Relaxed structures from a DFT study of As on O's site at the threading screw (c-type) dislocation in ZnO (P63mc)

They can include metastable forms and reference structures, such as a clean host or a free molecule. Learned potentials proposed many of the starting structures, and made any amorphous part.

The defect in the dipole's cell (AsO335Zn336, charge -1), relaxed in r2SCAN:
672
Lattice="17.7143 -19.567 2.6031 20.9673 19.567 -2.603 0 0 10.4225" pbc="T T T"
O 27.66 12.106 -1.48
O 16.447 14.912 -1.458
O 18.044 12.114 -1.423
O 21.241 12.123 -1.28
O 24.453 12.131 -1.297
O 19.639 14.954 -1.212
Zn 14.747 10.276 -1.076
O 22.858 14.948 -1.126
Zn 27.709 10.219 -0.901
Zn 16.372 13.03 -0.908
O 21.242 17.761 -0.896
Zn 16.377 7.497 -0.849
Zn 26.062 7.45 -0.752
Zn 17.992 10.252 -0.804
Zn 19.59 7.445 -0.657
Zn 21.218 10.248 -0.678
Zn 24.457 10.251 -0.707
Zn 26.1 13.033 -0.702
Zn 19.607 13.058 -0.679
Zn 17.964 4.659 -0.558
Zn 22.83 7.449 -0.62
Zn 22.847 13.046 -0.608
Zn 17.974 15.863 -0.636
Zn 24.444 4.656 -0.49
Zn 21.2 4.659 -0.449
Zn 21.228 15.84 -0.45
Zn 19.594 1.882 -0.203
Zn 22.825 1.877 -0.182
O 5.131 4.662 -0.118
Zn 34.047 0.808 -0.017
Zn 37.327 0.887 0.042
Zn 17.926 -0.896 0.128
Zn 21.187 -0.902 0.132
Zn 1.892 0.903 0.055
Zn 5.127 0.894 0.081
As 31.671 1.467 0.072
O 8.301 4.79 0.088
Zn 14.587 -0.891 0.209
Zn 24.434 -0.885 0.19
Zn 8.318 0.849 0.192
O 9.763 2.144 0.18
O 33.96 4.615 0.163
Zn 30.998 -0.985 0.339
Zn 27.652 -0.792 0.346
O 9.985 7.478 0.428
Zn 16.339 -3.672 0.542
Zn 6.728 3.672 0.495
O 11.46 -4.665 0.633
Zn 26.056 -3.634 0.611
O 11.638 4.662 0.616
O 11.59 10.282 0.571
O 30.948 -4.602 0.66
O 30.66 4.682 0.691
Zn 11.527 1.544 0.767
O 13.203 7.48 0.794
Zn 13.13 -3.603 0.876
Zn 32.368 3.708 0.94
Zn 9.82 3.938 0.933
Zn 8.276 6.594 0.862
O 29.202 7.46 0.929
O 14.803 10.283 0.905
Zn 27.641 -6.474 0.959
Zn 29.243 -3.664 1.024
O 32.68 -1.874 0.974
O 8.29 -4.63 1.1
O 13.431 2.004 1.098
O 16.409 7.473 1.129
O 27.624 10.246 1.077
O 16.419 13.083 1.065
O 9.962 -1.73 1.212
O 14.814 4.703 1.156
O 27.537 4.652 1.205
Zn 11.529 6.543 1.227
O 25.987 7.457 1.221
O 18.017 10.268 1.171
Zn 11.568 -6.522 1.258
Zn 30.864 -6.46 1.299
O 19.593 7.433 1.32
O 21.214 10.263 1.3
O 24.416 10.276 1.27
O 19.63 13.09 1.298
O 26.048 13.088 1.278
O 18.046 15.913 1.339
Zn 9.953 -9.354 1.395
O 5.115 -4.625 1.401
O 17.965 4.61 1.421
Zn 30.874 6.496 1.371
O 22.8 7.443 1.358
Zn 13.132 9.358 1.384
O 22.834 13.084 1.368
Zn 9.98 -3.708 1.521
O 28.974 1.778 1.545
O 21.178 4.616 1.53
O 24.389 4.621 1.491
Zn 14.739 12.16 1.517
O 21.248 15.889 1.526
Zn 8.358 -6.531 1.626
Zn 32.462 -3.698 1.592
O 6.725 -1.819 1.578
O 35.709 -1.766 1.576
Zn 29.293 9.31 1.557
O 3.514 -1.814 1.717
O 16.326 1.768 1.69
O 25.933 1.802 1.697
Zn 29.221 3.737 1.708
Zn 13.129 3.834 1.674
Zn 27.657 6.533 1.741
Zn 14.738 6.596 1.666
Zn 16.355 9.359 1.698
Zn 16.363 14.952 1.715
O 19.552 1.804 1.778
O 22.768 1.807 1.799
Zn 26.052 9.321 1.82
Zn 17.982 12.137 1.803
Zn 27.67 12.077 1.761
Zn 17.952 6.522 1.916
Zn 19.589 9.32 1.889
Zn 22.826 9.324 1.937
Zn 24.456 12.126 1.935
Zn 6.769 -3.75 2.007
O 1.906 0.98 2.035
O 37.341 0.999 2.019
Zn 16.31 3.723 2.017
Zn 21.195 6.523 2.03
Zn 24.433 6.523 1.985
Zn 21.215 12.123 1.95
Zn 19.598 14.926 2.023
O 17.911 -0.998 2.112
O 21.184 -0.988 2.115
Zn 33.979 -0.903 2.149
O 5.155 0.982 2.068
O 34.053 1.095 2.058
Zn 26.047 3.73 2.108
Zn 22.847 14.91 2.105
Zn 3.515 -3.738 2.155
O 14.555 -1.049 2.24
O 24.455 -0.997 2.178
Zn 30.506 0.692 2.238
O 8.363 1.006 2.191
Zn 19.554 3.732 2.206
Zn 22.799 3.731 2.231
Zn 8.271 -0.931 2.281
Zn 11.068 -0.657 2.266
Zn 14.603 0.961 2.313
Zn 21.23 17.689 2.332
O 19.587 -14.913 2.414
O 19.564 -3.76 2.394
O 22.818 -3.758 2.425
Zn 1.888 -0.95 2.447
Zn 5.132 -0.959 2.428
O 27.72 -1.048 2.356
Zn 37.307 -0.943 2.392
O 16.297 -14.934 2.492
O 16.315 -3.762 2.52
Zn 17.929 0.942 2.484
Zn 21.162 0.943 2.529
Zn 24.375 0.946 2.54
Zn 27.477 0.898 2.463
O 6.757 3.759 2.486
O 17.952 -12.144 2.621
O 21.207 -12.117 2.599
O 19.579 -9.333 2.648
O 17.956 -6.541 2.627
O 21.196 -6.532 2.579
O 26.066 -3.753 2.593
O 24.423 -12.062 2.726
O 22.814 -9.302 2.686
O 24.448 -6.526 2.686
O 11.536 1.109 2.7
O 14.696 -12.147 2.805
O 16.341 -9.359 2.76
O 14.721 -6.59 2.83
Zn 19.552 -1.837 2.829
Zn 3.518 1.831 2.78
Zn 35.725 1.827 2.8
O 8.346 6.574 2.839
O 26.071 -9.306 2.876
O 27.688 -6.515 2.938
O 13.081 -3.81 2.863
Zn 16.282 -1.816 2.874
Zn 22.81 -1.834 2.863
Zn 6.728 1.829 2.907
O 9.947 3.852 2.885
O 32.449 3.979 2.875
Zn 17.959 -15.884 2.969
Zn 21.207 -15.882 2.972
O 13.093 -9.344 3.025
O 29.306 -3.73 3.006
Zn 26.06 -1.825 3.018
O 31.003 -0.989 3.042
Zn 14.688 -15.924 3.108
O 11.445 -12.143 3.131
Zn 17.964 -4.635 3.142
Zn 21.188 -4.629 3.094
Zn 5.104 4.638 3.102
Zn 19.59 -13.089 3.171
Zn 22.811 -13.075 3.228
Zn 19.588 -7.453 3.245
O 11.495 -6.525 3.237
Zn 24.419 -4.621 3.196
Zn 9.818 1.923 3.216
Zn 32.666 2.044 3.175
O 11.591 6.502 3.21
Zn 16.353 -13.113 3.266
Zn 17.985 -10.294 3.302
Zn 21.2 -10.263 3.272
Zn 22.805 -7.424 3.281
O 30.925 -6.474 3.286
Zn 14.773 -4.694 3.334
O 30.826 6.517 3.349
Zn 24.405 -10.213 3.396
O 9.882 -9.327 3.373
Zn 16.387 -7.485 3.361
Zn 13.196 -1.949 3.427
Zn 29.321 -1.801 3.393
Zn 8.251 4.69 3.395
Zn 34.174 4.699 3.398
O 13.195 9.297 3.364
Zn 13.122 -13.118 3.517
Zn 14.759 -10.296 3.485
Zn 26.027 -7.422 3.459
Zn 27.621 -4.614 3.461
O 9.78 -3.847 3.49
O 29.24 9.313 3.537
O 14.821 12.099 3.496
O 8.26 -6.557 3.606
O 32.549 -3.627 3.568
O 13.124 3.581 3.642
O 14.772 6.458 3.641
Zn 9.919 7.462 3.646
Zn 27.64 -10.216 3.651
Zn 13.165 -7.482 3.658
O 29.034 3.952 3.653
O 27.564 6.6 3.717
O 16.403 9.279 3.675
O 27.638 12.106 3.738
O 16.521 14.858 3.684
Zn 11.546 -10.299 3.804
Zn 29.253 -7.399 3.755
Zn 11.552 -4.644 3.832
O 30.699 1.778 3.789
O 26.009 9.345 3.796
Zn 11.533 10.272 3.805
O 18.056 12.077 3.776
Zn 30.861 -4.594 3.89
Zn 30.875 4.592 3.917
Zn 11.467 4.651 3.869
O 17.983 6.459 3.895
O 19.623 9.274 3.866
O 22.824 9.301 3.916
O 21.246 12.113 3.929
O 24.447 12.149 3.913
Zn 9.954 -7.477 4.025
O 6.699 -3.651 3.997
O 11.357 -1.376 3.985
O 16.349 3.642 3.995
O 21.199 6.473 4.007
O 24.398 6.482 3.966
Zn 13.112 7.453 4.043
O 19.662 14.926 4.002
O 3.49 -3.677 4.134
O 34.134 -0.799 4.15
O 25.979 3.653 4.099
Zn 14.745 10.247 4.141
O 22.868 14.952 4.084
O 19.564 3.671 4.184
O 22.777 3.668 4.21
Zn 29.291 7.436 4.153
Zn 32.353 -1.737 4.266
O 8.204 -0.793 4.262
O 14.585 0.838 4.311
Zn 14.668 4.613 4.348
Zn 27.685 10.225 4.323
Zn 16.391 13.005 4.287
O 21.258 17.755 4.314
Zn 8.285 -4.775 4.382
Zn 9.572 -2.153 4.358
O 1.893 -0.888 4.426
O 5.09 -0.876 4.407
O 37.359 -0.881 4.368
O 27.497 0.797 4.425
Zn 12.735 1.727 4.374
Zn 16.334 7.434 4.36
Zn 17.98 10.22 4.401
O 17.909 0.886 4.461
O 21.156 0.888 4.506
O 24.368 0.875 4.516
Zn 28.861 2.194 4.458
Zn 27.53 4.818 4.511
Zn 26.004 7.505 4.47
Zn 21.206 10.24 4.532
Zn 24.431 10.274 4.507
Zn 19.606 13.033 4.528
Zn 26.09 13.053 4.512
Zn 5.118 -4.658 4.627
Zn 19.568 7.431 4.551
Zn 22.804 7.451 4.592
Zn 22.839 13.053 4.604
Zn 17.993 15.816 4.583
Zn 17.914 4.639 4.656
Zn 24.401 4.656 4.715
O 19.583 -1.877 4.811
O 22.845 -1.878 4.844
Zn 35.672 -1.858 4.754
O 3.574 1.885 4.76
Zn 16.215 1.854 4.818
O 35.851 1.917 4.772
Zn 21.17 4.654 4.762
Zn 21.236 15.837 4.758
O 17.975 -15.8 4.948
Zn 6.697 -1.875 4.902
O 16.34 -1.88 4.862
O 6.855 1.87 4.891
O 21.226 -15.81 4.953
Zn 3.495 -1.883 4.956
O 26.148 -1.869 5.004
Zn 19.526 1.875 5.002
Zn 22.77 1.879 5.043
Zn 25.979 1.884 5.021
O 14.716 -15.774 5.083
O 19.606 -13.032 5.149
O 17.961 -4.652 5.121
O 21.213 -4.648 5.074
O 10.182 1.891 5.147
O 32.907 2.189 5.112
O 5.172 4.654 5.086
O 16.356 -13.026 5.244
O 22.841 -13.022 5.209
O 19.596 -7.444 5.224
O 24.478 -4.641 5.179
O 17.991 -10.257 5.28
O 21.221 -10.232 5.251
O 16.385 -7.49 5.338
O 22.841 -7.426 5.26
O 14.791 -4.785 5.314
Zn 17.968 -0.891 5.334
Zn 21.21 -0.902 5.342
Zn 1.944 0.899 5.267
Zn 5.187 0.893 5.298
Zn 34.266 0.853 5.275
Zn 37.421 0.882 5.261
Zn 17.993 -17.731 5.365
O 24.453 -10.213 5.374
O 26.085 -7.437 5.439
O 27.725 -4.65 5.442
O 13.328 -2.141 5.402
Zn 24.473 -0.898 5.394
Zn 14.77 -0.845 5.42
Zn 8.525 0.888 5.395
O 8.42 4.661 5.365
O 34.157 4.786 5.371
O 13.125 -12.967 5.488
O 14.739 -10.227 5.462
O 29.525 -1.84 5.484
Zn 27.791 -0.867 5.544
Zn 19.599 -14.94 5.647
O 27.695 -10.239 5.63
O 13.103 -7.47 5.641
Zn 19.592 -3.678 5.628
Zn 31.09 1.392 5.572
O 10.002 7.462 5.625
Zn 16.372 -14.945 5.725
O 29.322 -7.449 5.737
Zn 16.36 -3.668 5.731
Zn 22.828 -3.678 5.658
Zn 6.755 3.667 5.728
Zn 21.207 -12.116 5.832
O 11.494 -10.266 5.784
Zn 21.207 -6.478 5.814
O 11.451 -4.657 5.829
Zn 26.065 -3.66 5.837
O 11.633 4.657 5.842
O 11.59 10.264 5.784
Zn 17.997 -12.142 5.855
Zn 19.601 -9.303 5.88
Zn 22.809 -9.28 5.925
Zn 17.993 -6.485 5.853
Zn 24.437 -6.47 5.92
O 30.969 -4.676 5.87
O 30.829 4.625 5.916
Zn 14.793 -12.113 6.031
Zn 24.398 -12.084 5.974
Zn 16.406 -9.342 5.995
O 9.883 -7.472 6.008
Zn 11.561 -1.554 5.981
O 13.193 7.454 6.019
Zn 26.035 -9.288 6.108
Zn 14.812 -6.593 6.08
Zn 9.964 3.592 6.076
Zn 32.628 3.815 6.137
Zn 8.334 6.504 6.058
O 29.236 7.457 6.139
O 14.802 10.253 6.117
Zn 27.656 -6.479 6.166
Zn 13.268 -3.936 6.156
Zn 29.281 -3.677 6.181
O 32.661 -1.937 6.245
Zn 13.163 -9.347 6.254
O 9.657 -2.002 6.302
O 14.796 4.616 6.32
O 16.396 7.437 6.336
O 27.65 10.277 6.302
O 16.47 12.969 6.263
Zn 11.554 -12.158 6.366
Zn 11.557 -6.54 6.441
O 8.27 -4.7 6.357
O 13.122 1.718 6.442
O 29.043 1.964 6.387
O 26.002 7.479 6.446
O 18.031 10.213 6.377
Zn 30.862 -6.508 6.549
O 27.584 4.704 6.473
Zn 11.517 6.511 6.466
Zn 30.911 6.486 6.542
O 19.605 7.415 6.53
O 21.228 10.252 6.511
O 24.428 10.285 6.484
O 19.651 13.061 6.509
O 26.068 13.102 6.491
Zn 9.955 -9.35 6.603
O 5.116 -4.606 6.607
O 17.972 4.612 6.639
O 22.814 7.438 6.57
Zn 13.131 9.335 6.597
O 22.851 13.086 6.582
O 18.075 15.865 6.571
Zn 32.533 -3.821 6.723
O 35.767 -1.839 6.74
Zn 13.105 3.696 6.74
O 21.199 4.609 6.742
O 24.417 4.616 6.693
Zn 14.746 12.135 6.717
O 21.274 15.889 6.737
Zn 30.939 -1.183 6.842
O 16.362 1.812 6.815
Zn 14.727 6.517 6.839
Zn 29.313 9.315 6.767
Zn 8.345 -6.593 6.875
Zn 9.953 -3.834 6.881
O 3.526 -1.804 6.937
O 6.757 -1.768 6.875
Zn 29.299 3.779 6.914
Zn 16.354 9.325 6.9
O 19.573 1.808 6.983
O 22.813 1.805 7.021
O 26.055 1.787 6.986
Zn 27.678 6.587 6.986
Zn 26.07 9.351 7.039
Zn 18.03 12.065 7.023
Zn 16.479 14.778 7
Zn 17.955 6.523 7.126
Zn 19.611 9.296 7.105
Zn 22.843 9.32 7.15
Zn 24.479 12.137 7.148
Zn 6.77 -3.722 7.208
O 31.299 0.631 7.191
O 1.942 0.983 7.249
O 37.398 0.976 7.245
Zn 16.314 3.743 7.239
Zn 21.209 6.515 7.242
Zn 24.449 6.52 7.194
Zn 21.243 12.11 7.164
Zn 19.649 14.894 7.232
O 18.058 -17.671 7.342
O 17.946 -0.985 7.322
O 21.205 -0.982 7.325
Zn 34.071 -0.986 7.311
O 5.196 0.998 7.281
O 34.241 0.96 7.257
Zn 26.084 3.733 7.317
Zn 22.876 14.914 7.317
Zn 3.52 -3.729 7.374
O 14.727 -1.014 7.422
O 24.466 -0.991 7.376
O 8.55 1.053 7.427
Zn 19.569 3.735 7.411
Zn 22.826 3.731 7.449
Zn 8.472 -0.956 7.503
Zn 12.025 0.632 7.49
Zn 14.815 0.923 7.513
Zn 21.273 17.69 7.545
O 19.627 -14.908 7.626
O 19.583 -3.751 7.608
O 22.829 -3.752 7.637
O 27.78 -1 7.554
Zn 37.313 -0.964 7.598
Zn 27.839 1.019 7.593
O 16.371 -14.901 7.704
O 16.334 -3.759 7.722
Zn 1.894 -0.947 7.661
Zn 5.144 -0.942 7.655
Zn 21.191 0.95 7.735
Zn 17.95 0.956 7.68
Zn 24.451 0.952 7.743
O 6.776 3.763 7.707
O 17.984 -12.129 7.834
O 21.233 -12.121 7.812
O 17.971 -6.537 7.834
O 21.208 -6.533 7.792
O 26.078 -3.735 7.816
O 24.469 -12.112 7.95
O 19.597 -9.33 7.86
O 22.835 -9.316 7.902
O 24.453 -6.522 7.9
O 11.549 -1.13 7.925
O 14.757 -12.077 8.011
O 16.368 -9.334 7.974
Zn 19.581 -1.828 8.047
Zn 3.554 1.84 7.988
Zn 35.791 1.807 8.037
O 8.363 6.586 8.033
O 26.074 -9.325 8.085
O 14.744 -6.574 8.058
O 27.677 -6.552 8.144
O 13.142 -3.857 8.107
Zn 16.363 -1.829 8.148
Zn 22.83 -1.826 8.074
Zn 6.818 1.815 8.056
O 32.46 3.633 8.112
O 10.012 3.806 8.064
Zn 18.001 -15.883 8.183
Zn 21.24 -15.883 8.184
O 13.105 -9.323 8.236
O 29.281 -3.827 8.159
Zn 26.088 -1.782 8.184
Zn 32.577 1.618 8.153
Zn 14.767 -15.91 8.307
Zn 17.985 -4.634 8.344
Zn 21.204 -4.629 8.306
Zn 5.123 4.634 8.325
Zn 19.612 -13.087 8.385
Zn 22.831 -13.087 8.445
O 11.481 -12.112 8.354
O 11.494 -6.504 8.424
Zn 24.429 -4.613 8.409
O 11.59 6.522 8.447
Zn 16.38 -13.09 8.476
Zn 18.002 -10.284 8.519
Zn 21.213 -10.267 8.485
Zn 19.6 -7.452 8.457
Zn 22.815 -7.434 8.491
O 30.919 -6.502 8.524
Zn 13.273 -1.929 8.451
Zn 8.317 4.688 8.531
O 30.842 6.415 8.53
Zn 24.421 -10.253 8.605
O 9.888 -9.298 8.586
Zn 16.411 -7.471 8.591
Zn 14.837 -4.693 8.621
Zn 9.902 1.946 8.63
Zn 34.12 4.568 8.597
O 13.196 9.326 8.577
Zn 14.783 -10.245 8.709
Zn 26.017 -7.446 8.673
Zn 27.604 -4.66 8.675
O 32.688 -3.95 8.693
Zn 29.155 -1.924 8.659
O 13.309 3.84 8.709
O 29.257 9.268 8.746
O 14.816 12.129 8.7
Zn 13.194 -13.004 8.765
O 8.311 -6.464 8.85
O 9.957 -3.591 8.849
O 31.079 -1.586 8.784
O 14.824 6.553 8.82
Zn 27.641 -10.24 8.862
Zn 13.167 -7.46 8.86
O 29.171 3.62 8.903
Zn 9.918 7.472 8.867
O 16.416 9.329 8.881
Zn 11.552 -10.267 9.018
Zn 29.245 -7.419 8.975
Zn 11.537 4.641 9.042
O 27.627 6.498 8.957
O 26.036 9.309 9.012
Zn 11.532 10.289 9.014
Zn 11.618 -4.654 9.084
Zn 30.864 -4.579 9.085
Zn 30.929 4.512 9.116
O 18 6.478 9.108
O 19.627 9.29 9.083
O 22.832 9.302 9.128
O 6.735 -3.645 9.186
O 11.738 1.365 9.202
O 16.388 3.647 9.229
O 21.214 6.48 9.22
O 24.419 6.479 9.172
Zn 13.13 7.476 9.234
Zn 9.973 -7.453 9.258
O 34.285 -0.892 9.313
O 26.005 3.663 9.293
O 3.52 -3.674 9.352
Zn 32.832 -2.167 9.419
O 19.597 3.674 9.391
O 22.807 3.676 9.426
Zn 29.335 7.39 9.377
O 8.49 -0.833 9.502
O 14.893 0.787 9.493
Zn 6.748 -7.438 9.57
Zn 8.41 -4.619 9.551
Zn 10.323 -1.733 9.569
O 1.931 -0.888 9.64
O 5.175 -0.884 9.632
O 37.401 -0.882 9.581
O 27.701 0.877 9.606
Zn 13.522 2.147 9.578
Zn 14.8 4.773 9.604
O 18.005 0.874 9.659
O 21.205 0.885 9.713
O 24.427 0.878 9.718
Zn 27.679 4.655 9.655
Zn 5.166 -4.64 9.841
Zn 29.323 1.914 9.941
Zn 6.861 -1.855 10.005
O 19.553 -1.879 10.028
Zn 35.781 -1.907 10.021
O 3.522 1.886 9.968
O 6.756 1.887 10.043
O 35.659 1.861 10.027
O 16.26 -1.871 10.132
O 22.822 -1.876 10.056
Zn 16.393 1.873 10.141
Zn 26.084 1.877 10.13
O 17.985 -15.801 10.166
O 21.241 -15.8 10.164
Zn 3.553 -1.873 10.158
O 26.093 -1.845 10.176
O 14.728 -15.815 10.302
O 17.93 -4.652 10.327
O 21.198 -4.648 10.286
O 19.6 -13.023 10.363
O 22.842 -13.024 10.424
O 19.578 -7.44 10.436
O 24.469 -4.634 10.39
O 12.939 -1.897 10.382
O 16.346 -13.032 10.458
O 17.969 -10.245 10.497
O 21.213 -10.229 10.464
O 22.833 -7.423 10.47
Zn 18.032 -17.732 10.582
O 24.45 -10.213 10.582
O 16.336 -7.459 10.567
O 14.679 -4.669 10.591
O 13.103 -13.07 10.741
O 14.719 -10.257 10.687
O 26.076 -7.436 10.652
O 27.706 -4.647 10.66
O 29.251 -1.876 10.656
O 27.695 -10.229 10.844
O 13.084 -7.474 10.84
Zn 19.572 -3.684 10.837
Zn 16.371 -14.949 10.929
Zn 19.609 -14.934 10.856
Zn 22.816 -3.679 10.868
Zn 21.208 -12.115 11.043
O 11.488 -10.294 10.998
O 29.315 -7.429 10.957
Zn 21.197 -6.48 11.024
Zn 17.985 -12.135 11.065
Zn 19.591 -9.302 11.092
Zn 22.807 -9.279 11.131
Zn 17.973 -6.485 11.072
Zn 24.43 -6.463 11.129
Zn 24.41 -12.09 11.171
Zn 16.375 -9.326 11.208
O 9.893 -7.472 11.234
Zn 14.766 -12.15 11.251
Zn 26.029 -9.287 11.318
Zn 14.752 -6.516 11.278
Zn 13.15 -9.344 11.467
Zn 11.538 -12.185 11.573
O 17.984 -17.68 12.562
